First-principles data

| Crystal | Symmetry | System | Theory | Remark | Result |
|---|---|---|---|---|---|
| Sn2PtS2Se4 | P3m1, No. 156 | P at the S position (next to 3 Pt), 1 in 8 | DFT (LDA) | - | calculated gap between filled and empty levels 0.000 eV |
| ordered Ga0.25Al0.75As0.25Sb0.75 | P3m1, No. 156 | - | DFT-HSE06 | - | calculated gap between filled and empty levels 0.194 eV |
| NiTa2O6 | P42/mnm | In substituting for Ta, 1 in 8 | DFT (LDA) | - | calculated gap between filled and empty levels 0.000 eV |
| tetragonal scheelite BiVO4 | - | Nb at the Bi position, 1 in 4 | RS-DDH | - | calculated gap between filled and empty levels 1.307 eV; net spin moment of the cell 2 μB; largest spin moment on one atom 0.760 μB |
| Ni2Mn3O8 | C2/m, No. 12 | Sb at the Ni position, 1 in 8 | DFT-HSE06 | - | calculated gap between filled and empty levels 1.142 eV; net spin moment of the cell 23 μB; largest spin moment on one atom 3.374 μB |
| Cd2SnS2Se | P3m1 | neutral Sn vacancy, 24-atom cell | vdW-DF2 | - | calculated gap between filled and empty levels 0.000 eV |
| Ge6S3Se2Te | Cm | Al substituting for Ge (next to 4 S, 1 Se and 1 Te), 16.7% Al | DFT-PBEsol | - | calculated gap between filled and empty levels 0.000 eV |
| CsKMgPb | Pm, No. 6 | Sb at the Pb position, 1 in 12 | vdW-DF-C09 | - | calculated gap between filled and empty levels 0.000 eV |
| V2Pt2S3Se5 | P1 | Sb substituting for V (next to 3 S and 3 Se), 1 in 4 | B1WC | doubtful: the moment doesn't fit the electron count, so bands are partly filled on this k-mesh | calculated gap between filled and empty levels 0.000 eV; net spin moment of the cell 3.5 μB; largest spin moment on one atom 1.630 μB |
| orthorhombic MgGeN2 | Pna21 | Ir substituting for Ge, 1 in 8 | DFT-HSE06 | - | calculated gap between filled and empty levels 1.496 eV; net spin moment of the cell 1 μB; largest spin moment on one atom 0.466 μB |
| I | Cmcm, No. 63 | neutral I vacancy (site 2 of 2), 32-atom cell | HSE06+D3(BJ) | - | calculated gap between filled and empty levels 0.000 eV |
| In4NAs3 | P-4m2, No. 115 | neutral In-site vacancy (next to 2 N), 32-atom cell | HISS | doubtful: the moment doesn't fit the electron count, so bands are partly filled on this k-mesh | calculated gap between filled and empty levels 0.000 eV; net spin moment of the cell 2 μB; largest spin moment on one atom 0.838 μB |
| Sb4Se3 | R-3m | neutral Se vacancy (6-fold site), 28-atom cell | HSE06+D3(BJ) | - | calculated gap between filled and empty levels 0.000 eV |
| NaCl-type SnSe | - | - | TM | - | calculated gap between filled and empty levels 0.018 eV |
| Ga6PSb5 | Pmm2, No. 25 | - | mBEEF | - | calculated gap between filled and empty levels 0.186 eV |
| Ge3Si | Pmma | Sb substituting for Ge (site 1 of 3), 1 in 24 | GFN1-xTB (tight binding) | - | calculated gap between filled and empty levels 0.000 eV |